First-principles data

rhombohedral hafnium zirconium vanadium selenide HfZrVSe6 [R3] by HISS => magnetic moment per atom 0.17 μ_B/atom
cation-ordered orthorhombic zinc titanium nitride, (010) surface plane, film 6.5 angstroms in thickness by HSE06 => surface formation energy 1.71 J/m^2
orthorhombic TiTaW4 intermetallic [Cmmm], substitutional vanadium impurity at the titanium site, 1 out of 6 by r2SCAN+D3(BJ) => D(E) averaged from about 0.4 eV below to about 0.4 eV above EF 0.656 states/eV per atom
monoclinic ordered Sn0.5Ge0.5O [Pc] by HSE06 => calculated E_gap 2.46 eV